Simulation summary

Task: estimate the r²SCAN+rVV10 result for RbSn2F3 in P-3m1.
Answer: atomic volume 20.2 A^3/atom

Task: estimate the r²SCAN result for Rb3LuGe3O9 in Pna2_1.
Answer: atomic volume 18.4 A^3/atom

Q: What does r²SCAN give for TaMnFeRu in F-43m?
A: The atomic volume is 14.1 A^3/atom.

Task: estimate the r²SCAN result for RbNaMg2F6 in Amm2.
Answer: atomic volume 12.6 A^3/atom